DFT results

Compound  Space group  Theory  Plasma energy of the free electrons [eV]
KIn<sub>2</sub>S<sub>3</sub>  P-3m1, no. 164  r2SCAN+rVV10, from the optical spectrum  3.43